1. Y2Re3Al (P6_3/mmc): r2SCAN states at the Fermi level 0.59 per eV per atom
2. La2ScMg (P4/mmm): r2SCAN formation energy 0.00 eV per atom
3. NaCoIO6 (P312): r2SCAN electron mass (in the ab plane) 13 m_e
4. CaOsO3 (Pnma): r2SCAN elastic constant (C44) 48.8 GPa, elastic constant (C55) 126 GPa, elastic constant (C66) 75.5 GPa